Calculated properties

compound	case	method	remark	result
(Gd, Nb) co-doped monoclinic ZrO2 (P21/c) with 6.25% Gd and 6.25% Nb on the cation sites	stress-free, one quasi-random Zr28Gd2Nb2O64 cell	r2SCAN+rVV10	-	mean Born effective charge of Gd 4.04 e; mean Born effective charge of Zr 5.33 e; mean Born effective charge of Nb 6.31 e; mean Born effective charge of O -2.65 e
monoclinic (P21/c) ZrO2 with Gd on 6.25% of the cation sites and F on 3.12% of the anion sites	stress-free, one quasi-random Zr30Gd2O62F2 cell	r2SCAN+rVV10	-	mean Born effective charge of Gd 3.98 e; mean Born effective charge of Zr 5.28 e; mean Born effective charge of O -2.63 e; mean Born effective charge of F -1.54 e
Gd–Ti co-doped polar o-phase HfO2 (Pca2_1) with Gd on 12.5% and Ti on 6.25% of cation sites, compensated by vacancies on 3.12% of O sites	stress-free, one quasi-random Hf26Gd4Ti2O62 cell	r2SCAN+rVV10	the polar phase is strongly distorted	mean Born effective charge of Gd 4.06 e; mean Born effective charge of Hf 5.18 e; mean Born effective charge of Ti 4.83 e; mean Born effective charge of O -2.59 e
Pca2₁ Hf0.5Zr0.5O2 with 6.25% Gd on cation sites, compensated by vacancies on 1.56% of O sites	(001) film at -3% biaxial strain, one quasi-random Hf15Zr15Gd2O63 cell	r2SCAN+rVV10	-	mean Born effective charge of Gd 4.09 e; mean Born effective charge of Hf 5.23 e; mean Born effective charge of Zr 5.31 e; mean Born effective charge of O -2.64 e
Pca2₁ HfO2 with 6.25% Gd on cation sites, compensated by vacancies on 1.56% of O sites	(111) film at +3% biaxial strain, one quasi-random Hf30Gd2O63 cell	r2SCAN+rVV10	-	mean Born effective charge of Gd 4.00 e; mean Born effective charge of Hf 5.17 e; mean Born effective charge of O -2.59 e
polar orthorhombic (Pca21) Hf0.5Zr0.5O2 with Gd on 6.25% of the cation sites, Sc on 6.25% of the cation sites and compensating vacancies on 3.12% of the O sites	stress-free, one quasi-random Hf14Zr14Gd2Sc2O62 cell	r2SCAN+rVV10	the polar phase is strongly distorted	mean Born effective charge of Gd 4.01 e; mean Born effective charge of Hf 5.18 e; mean Born effective charge of Zr 5.29 e; mean Born effective charge of Sc 3.96 e; mean Born effective charge of O -2.62 e
Gd-doped m-ZrO2 (P21/c), 6.25 cat% Gd, with 1.56% compensating O vacancies	stress-free, one quasi-random Zr30Gd2O63 cell	r2SCAN+rVV10	-	mean Born effective charge of Gd 3.97 e; mean Born effective charge of Zr 5.27 e; mean Born effective charge of O -2.64 e
(Gd, Ta) co-doped monoclinic Hf0.5Zr0.5O2 (P21/c) with 3.12% Gd and 3.12% Ta on the cation sites	stress-free, one quasi-random Hf15Zr15GdTaO64 cell	r2SCAN+rVV10	-	mean Born effective charge of Gd 3.99 e; mean Born effective charge of Hf 5.20 e; mean Born effective charge of Zr 5.26 e; mean Born effective charge of Ta 6.24 e; mean Born effective charge of O -2.61 e